First-principles data

Within PBE+U, Ba2FeAlO5 in Imma, orthorhombic is found to have a net magnetic moment μ of 0.00 μB per atom. CrFeHgZn in P4mm, tetragonal (under 6 GPa) was studied in GGA-PBEsol (remark: not the ground state), where its net magnetic moment μ equals 1.32 μB per atom. Ir3VO6 in R3 was studied in GGA-PBEsol, where its net magnetic moment μ equals 0.20 μB per atom. Within AM05, Mn3NiN in P-4m2, tetragonal ((001) biaxial strain, ε = +2.4%) is found to have a net magnetic moment μ of 0.00 μB per atom.